Simulation summary

Calculations on Sr3InO (Pmma) with DFT (PBEsol) yield a density of states within about 0.4 eV of the Fermi energy of 0.565 states/eV per atom. Calculations on Cr3GaC2 (P63/mmc) with r2SCAN meta-GGA yield an a of 2.972 Å and a lattice parameter c of 16.90 Å. Calculations on V substituting for Si in Zn2SiO4 (I-42d) (1 in 4) with DFT (PBEsol) yield a ΔE_sub of 2.09 eV. With r2SCAN meta-GGA, we obtain for the (11-20) surface of Zr2NiP2 (P63/mmc) (3.7 Å film) a surface energy of 1.89 J m⁻². Calculations on the neutral point defect V_In (site 5 of 6) in In6AlP4As3 (Cm, no. 8) (supercell size: 42 atoms) with HSE06 hybrid DFT (remark: doubtful: the moment doesn't fit the electron count, so bands are partly filled on this k-mesh) yield a calculated gap between the highest occupied and lowest unoccupied levels of 0.000 eV, a net spin magnetic moment per cell of 0.508 μB and a largest atomic spin magnetic moment of 0.329 μB. With DFT (PBEsol), we obtain for the point defect Ge_Fe in LiLa2FeO6 (R-3, no. 148) (1-in-4 replacement) (remark: not the ground state) a ΔE_sub of 0.07 eV. Calculations on cubic double perovskite Sr2CrReO6 with LDA+U (remark: doubtful) yield a density of states within about 0.4 eV of the Fermi energy of 0.266 states/eV per atom, a spin polarisation near the Fermi level of -68.18 % and a largest atomic spin magnetic moment of 2.615 μB. Calculations on AlGa5Te6 (Cm) with r2SCAN+D3(BJ) yield a formation enthalpy of -0.42 eV/atom.